Simulation summary

Within DFT-HSE06, tetragonal Li3UO4 in I4/mmm is found to have a maximum local spin moment of 0.806 μ_B.
Within B3LYP, tetragonal Na2HgO2 in I4/mmm is found to have a calculated electronic band gap of 3.4 eV.